crystal; space group; case; theory; plasma energy of the free electrons [eV]
orthorhombic KBa4O5; No. 71; wavelength: 633, thickness: 10; PBEsol, from the optical spectrum; 1.38
rhombohedral Pd12Cu6Sb; No. 148; -; r²SCAN+rVV10, from the optical spectrum; 3.80
orthorhombic ordered V5Ge1.5Si1.5; No. 42; wavelength: 800, thickness: 10; r²SCAN, from the optical spectrum; 1.57
tetragonal ordered ScIn0.75Al0.25; No. 123; wavelength: 1064, thickness: 10; r²SCAN, from the optical spectrum; 3.39
tetragonal Hf2Ni3; No. 139; -; r²SCAN+rVV10, from the optical spectrum; 3.93
Ho5Tl4; P63/mcm; -; r²SCAN, from the optical spectrum; 2.15
tetragonal ordered PdIn0.5Al0.5; No. 123; wavelength: 555, thickness: 200; PBEsol, from the optical spectrum; 7.32
hexagonal Sr2Rh12Si7; No. 174; -; r²SCAN, from the optical spectrum; 2.05
rhombohedral Hf2CuAl3; No. 166; -; r²SCAN, from the optical spectrum; 3.78
tetragonal AgMg3Se4; No. 121; -; r²SCAN+rVV10, from the optical spectrum; 1.92
tetragonal Ni3PtAl4; No. 123; wavelength: 633, thickness: 10; r²SCAN, from the optical spectrum; 6.61
Mg2ZrIn4; I4/mmm; -; r²SCAN, from the optical spectrum; 5.34
hexagonal Zr3Cu3Sn3H2; No. 189; -; r²SCAN, from the optical spectrum; 2.98
hexagonal CaCu3Ga2; No. 191; -; r²SCAN, from the optical spectrum; 5.73
trigonal DyAl2Ge2; No. 164; -; r²SCAN, from the optical spectrum; 4.85
orthorhombic Dy6Ni2Ga; No. 71; -; r²SCAN, from the optical spectrum; 1.88
monoclinic Sc6GeTe5; No. 12; -; r²SCAN+rVV10, from the optical spectrum; 3.07
monoclinic Ti2Nb5Mo4; No. 12; -; r²SCAN, from the optical spectrum; 5.43
hexagonal U2Co3Ge; No. 194; -; r²SCAN, from the optical spectrum; 2.80
tetragonal Ta8Al; No. 139; -; r²SCAN+D4, from the optical spectrum; 4.44
tetragonal HfSiTe; No. 129; -; r²SCAN, from the optical spectrum; 3.37
orthorhombic Sc4GeS2; No. 63; -; r²SCAN, from the optical spectrum; 2.41
tetragonal MnNi6As; No. 123; -; r²SCAN+rVV10, from the optical spectrum; 4.21
Ba7Al13; P-3m1; -; r²SCAN, from the optical spectrum; 2.99
rhombohedral Ti3VC4; No. 166; -; r²SCAN, from the optical spectrum; 3.59
orthorhombic Er3Cu4Ge4; No. 71; -; r²SCAN, from the optical spectrum; 3.25
La2CuSb4; P-4m2; -; r²SCAN+rVV10, from the optical spectrum; 4.45
cubic La3GaO; No. 221; -; r²SCAN+rVV10, from the optical spectrum; 4.02
TbSb; Pm-3m; -; r²SCAN, from the optical spectrum; 3.84
tetragonal BaCu9Ge4; No. 140; -; r²SCAN, from the optical spectrum; 3.27
orthorhombic Mn3C; No. 62; -; r²SCAN, from the optical spectrum; 2.38
tetragonal CaNi2Ge2; No. 139; wavelength: 633, thickness: 10; PBEsol, from the optical spectrum; 5.28